According to r2SCAN meta-GGA, an O atom (of a hydroxyl; neighbours Ga at 2.01 Å (which has 4 O), Zn at 2.09 Å (5 O), In at 2.23 Å (5 O); H at 0.975 Å; 0.98 Å from the defect) at an O vacancy holding two H (charge +2; as one H on metal and a hydroxyl; the missing O was bonded to 2 In, 1 Ga and 1 Zn; nearest metals Ga at 1.7 Å, Zn at 2.2 Å, In at 2.3 Å, In at 2.3 Å and In at 3.7 Å) in InGaZnO4 quenched into the amorphous state at 270 K ps⁻¹ (remark: such values missed their lab check; a learned potential made the glass) has a ¹⁷O quadrupolar coupling constant C_Q of -5.82 MHz and a η (EFG) of 0.47.